Simulation summary

r²SCANh+D4 run on Cu2In2S3Se in C2, No. 5, -0.5% uniaxial strain parallel to [010] finished: computed smallest direct gap = 0.946 eV [measured: CuInS1.5Se0.5 (alloy, I-42d): band gap = 1.3 eV (film, spray pyrolysis)]
r2SCAN run on Sr3CoAlO6 in R-3c finished: magnetic moment = 0.00 μB/atom